Calculated properties

Au3 Ga1 Li1 [P213]
functional: r²SCAN
density: 13.39 g/cm³
energy above competing phases: 94 meV/atom
cohesive energy: 3.18 eV/atom
states at Fermi level: 0.32 per eV per atom

α-Ga4GeO8 [C2/m]
functional: r²SCAN
density: 5.65 g/cm³
energy above competing phases: 1 meV/atom
cohesive energy: 4.94 eV/atom

Ca1 Pt1 [Cmcm]
functional: r²SCAN
density: 8.56 g/cm³
cohesive energy: 4.82 eV/atom
states at Fermi level: 0.132 per eV per atom

Ca1 In2 Se4 [Fddd]
functional: r²SCAN+rVV10
density: 5.04 g/cm³
energy above competing phases: 16 meV/atom
cohesive energy: 3.74 eV/atom

ordered Cd0.5Zn0.5PbSb2 [I-4]
functional: r²SCAN+rVV10
density: 6.55 g/cm³
energy above competing phases: 97 meV/atom
cohesive energy: 2.52 eV/atom
states at Fermi level: 0.08 per eV per atom

NbON [I41md]
functional: r²SCAN
density: 5.17 g/cm³
energy above competing phases: 87 meV/atom
cohesive energy: 6.59 eV/atom

Ca3Ga2P4 [C2/c]
functional: r²SCAN+rVV10
density: 3.22 g/cm³
energy above competing phases: 0 meV/atom
cohesive energy: 4.05 eV/atom
experiment: density 3.174 g/cm³ (monoclinic, single crystal, 200 K, X-ray density)

Sb1 Sc4 Te4 [C2/m]
functional: r²SCAN
density: 5.35 g/cm³
energy above competing phases: 8 meV/atom
cohesive energy: 4.45 eV/atom
states at Fermi level: 0.31 per eV per atom

Ni2Co(PO4)2 [P21]
functional: r²SCAN+U
density: 4.31 g/cm³
energy above competing phases: 2 meV/atom

Al27 Er9 Ne1 Ni18 [P6/mmm], NM calculation
functional: r²SCAN
density: 6.55 g/cm³
states at Fermi level: 0.318 per eV per atom

Ni1 O6 Sr2 Te1 [P-1]
functional: r²SCAN
density: 6.15 g/cm³
energy above competing phases: -24 meV/atom
cohesive energy: 4.89 eV/atom
experiment: Ni1 O6 Sr2 Te1 (monoclinic distorted perovskite, C2/m): density 6.15 g/cm³ (X-ray density, X-ray diffraction)

Br3 Gd1 I3 Li3 [R3]
functional: r²SCAN+rVV10
density: 4.55 g/cm³
energy above competing phases: 35 meV/atom
cohesive energy: 3.44 eV/atom